First-principles data

[r2SCAN] Ti at the Σ7 (321)[-111] symmetric tilt grain boundary in bcc Mo, on a Mo site at a distance of 3.3 Å from the grain boundary plane, 1 solute atom per 0.93 nm² of boundary (remark: this method missed its lab check): segregation energy relative to a substitutional site in bulk Mo (negative = favorable segregation) = 0.13 eV